DFT results

| compound | space group | system | functional | result |
|---|---|---|---|---|
| monoclinic K2NpSe3 | C2/m, no. 12 | 237Np Mössbauer spectrum | r²SCAN+rVV10 | isomer shift against NpAl2 (Np) 0.00 mm/s |
| monoclinic Y4RhTe2Se | P2/m, no. 10 | - | r²SCAN+rVV10 | states at the Fermi level per eV per atom of its element (Y 4d) 0.89; states at the Fermi level per eV per atom of its element (Rh 4d) 0.21; states at the Fermi level per eV per atom of its element (Te 5s) 0.010; states at the Fermi level per eV per atom of its element (Te 5p) 0.11; states at the Fermi level per eV per atom of its element (Se 4p) 0.071 |
| YMo6Se8 | R-3 | - | DFT (r2SCAN) | permittivity at 633 nm (ε1) 20; permittivity at 633 nm (ε2) 11 |
| monoclinic Sr2MgIn3 | Cm, no. 8 | - | DFT (r2SCAN) | volume 30.1 Å³ per atom |
| cubic TiAuAl | F-43m, no. 216 | - | DFT (r2SCAN) | energy above hull 42 meV/atom; cohesive energy 4.41 eV/atom; density 8.08 g/cm³; formation energy with spin-orbit coupling -0.564 eV/atom |
| RbNaTl2Cl8 | I-4 | - | r²SCAN+rVV10 | mean Bader basin volume (Rb) 25.6 Å³; mean Bader basin volume (Na) 10.4 Å³; mean Bader basin volume (Tl) 20.3 Å³; mean Bader basin volume (Cl) 32.9 Å³ |
| triclinic Zn3Sb2(NH3)12S8·2NH3 | P-1, no. 2 | - | r²SCAN+rVV10 | elastic constant (C11) 16.9 GPa; elastic constant (C12) 12.4 GPa; elastic constant (C13) 10.6 GPa; elastic constant (C22) 23.5 GPa; elastic constant (C23) 13.6 GPa; elastic constant (C33) 29.8 GPa |
| orthorhombic TiNiRuRh | Pmmm, no. 47 | - | DFT (r2SCAN) | states at the Fermi level 0.89 per eV per atom |
| tetragonal SrCuZnSi2 | I-4m2, no. 119 | - | DFT (r2SCAN) | formation energy -0.38 eV per atom |
| ScZr6Co2 | Immm | - | DFT (r2SCAN) | reflectance (450 nm) 55 %; reflectance (550 nm) 57 %; reflectance (633 nm) 57 %; reflectance (650 nm) 58 % |
| cubic perovskite AgMgF3 | Pm-3m, no. 221 | - | r²SCAN+SOC | valence spin splitting 0.00 meV; valence spin splitting coefficient α 0.00 eV Å; conduction spin splitting 0.00 meV; conduction spin splitting coefficient α 0.00 eV Å |
| monoclinic AgAsS2 | C2/c, no. 15 | - | DFT (r2SCAN) | electron density of states mass 2.6 m_e; effective density of conduction states at 300 K 1.1e+20 per cm³; distance to the next conduction band 0.00 eV; hole mass 1.2 m_e; hole density of states mass 2.1 m_e; effective density of valence states at 300 K 7.5e+19 per cm³ |
| Rh2VTe6 | C2/m | - | r²SCAN+rVV10 | magnetic moment 0.00 μB per atom |
| tetragonal Sr2CaGe2 | P4/mbm, no. 127 | - | DFT (r2SCAN) | magnetisation 0.041 T; spin polarisation at Fermi level 53 % |
| Ta2NiSi | Amm2 | - | DFT (r2SCAN) | plasma frequency 3.87 eV; rms Fermi velocity 3.44 ×10⁵ m/s; resistivity times mean free path 12.6 ×10⁻¹⁶ Ω m²; lowest plasma frequency 3.35 eV; highest plasma frequency 4.34 eV; resistivity times mean free path along best axis 9.61 ×10⁻¹⁶ Ω m² |
| monoclinic Nd(S2O7)(HSO4) | P21/c, no. 14 | - | r²SCAN shifted to the HSE06 gap | refractive index at 589 nm (along b) 1.60; refractive index at 589 nm (at 8° from a) 1.60; refractive index at 589 nm (nearly perpendicular to the ab plane) 1.61 |
| monoclinic Ra2YCo3O7 | P2/m, no. 10 | - | r²SCAN+U | states at Fermi level with spin-orbit coupling 0.07 per eV per atom |
| tetragonal SrRhPdP2 | I-4m2, no. 119 | - | DFT (r2SCAN) | shear modulus 35.9 GPa; Young's modulus 97.7 GPa; Poisson ratio 0.36; density 7.00 g/cm³; hydrostatic bulk modulus 118 GPa; universal anisotropy index 5.8 |
| Na3RuBr7 | Cm | - | r²SCAN+rVV10 shifted to the HSE06 gap | refractive index at long wavelengths 2.00; electronic permittivity 4.00; refractive index at 589 nm 2.24; birefringence at long wavelengths 0.114; birefringence at 589 nm 0.198; onset of direct absorption at 1 per μm 1.72 eV |
| tetragonal LaPd2SnSb | P4/nmm, no. 129 | - | DFT (r2SCAN) | mean Bader charge (La) 1.60 e; mean Bader charge (Pd) -0.80 e; mean Bader charge (Sn) 0.18 e; mean Bader charge (Sb) -0.19 e |
| monoclinic Mn4RhS8 | C2/m, no. 12 | - | DFT (r2SCAN) | elastic constant (C46) -3.3 GPa |
| monoclinic Tl2TiTe3O12 | C2, no. 5 | - | r²SCAN shifted to the HSE06 gap | refractive index at long wavelengths 2.03; electronic permittivity 4.13; refractive index at 589 nm 2.09; birefringence at long wavelengths 0.068; birefringence at 589 nm 0.081; Abbe number 24 |
| orthorhombic SrNiIn4 | Cmcm, no. 63 | - | DFT (r2SCAN) | reflectance (450 nm) 61 %; reflectance (550 nm) 64 %; reflectance (633 nm) 67 %; reflectance (650 nm) 68 % |
| tetragonal NiPdIO6 | P42nm, no. 102 | - | DFT (r2SCAN) | volume 11.0 Å³ per atom |